* tetragonal LaRhNiSi2 (lanthanum rhodium nickel silicide) in I-4m2, tetragonal: DFT (r2SCAN) density of states within about 0.2 eV of the Fermi level 0.864 states/eV per atom